We ran r²SCAN on an O atom (bonded to 2 In, 1 Ga and 1 Zn; 3.83 Å from the defect) at interstitial H (charge -1; as a hydroxyl; nearest metals Zn at 2.5 Å, Zn at 2.6 Å, Ga at 2.7 Å, Zn at 2.8 Å and Ga at 3.2 Å) in amorphous InGaZnO4 quenched at 3 K/ps (remark: not checked against measurements; a learned potential made the glass; metals trap two of the electrons, and in HSE06 such forms are almost never as stable as charge +1; includes a lasting rearrangement of the glass; without the cell's charged background, about 0.2 eV higher per unit of positive charge; with the core hole its sign may differ) and found that its initial-state O 1s core-level binding energy shift relative to the O average in the defect-free film is -0.18 eV and its O 1s binding energy shift in the initial-state approximation, relative to the same atom without the defect is -0.15 eV.